monoclinic CuZnZrTe3 in C2/m
functional: r²SCAN+rVV10
shear modulus μ: 14 GPa
E: 36 GPa

InGaTe3 in Cc
functional: r2SCAN
density ρ: 5.43 g cm⁻³
energy relative to competing phases: 3 meV per atom
cohesive energy per atom: 2.83 eV per atom

monoclinic Pb2Mn3O8 in C2/m
functional: r²SCAN+rVV10
sliding energy barrier: 20.38 meV Å⁻²
interlayer sliding barrier (at the harder gap if there are two): 20.38 meV Å⁻²

orthorhombic AgAsSe in Pnma
functional: r²SCAN+rVV10
theoretical energy band gap: 0.00 eV

Sc3ZrN4 in Cmmm
functional: r2SCAN
V/N: 11.5 A^3/atom

KSO2Br in Pmmn
functional: r²SCAN+rVV10
shear modulus μ: 5 GPa
E: 14 GPa

tetragonal Ni3Zn in I4/mmm
functional: r2SCAN
K_0: 192 GPa

cubic Mg3CdS4 in Pm-3m
functional: r²SCAN+rVV10
net magnetization: 0.00 Bohr magnetons per atom

tetragonal TiMnPt2 in P4/mmm
functional: r2SCAN
density ρ: 13.82 g cm⁻³
energy relative to competing phases: 18 meV per atom
cohesive energy per atom: 5.68 eV per atom
DOS(E_F): 0.74 per eV per atom

orthorhombic Li2B2Se5 (1 0 1) surface in Cmcm
functional: r²SCAN+rVV10
γ_surf: 0.26 J/m²

monoclinic strontium yttrium tantalate in P21/c
functional: the study of doping limits (r²SCAN, against HSE06's band edges)
p-type doping limit above the VBM: 1.51 eV

matlockite-type strontium fluorochloride in P4/nmm
functional: r²SCAN+rVV10
net magnetization: 0.00 Bohr magnetons per atom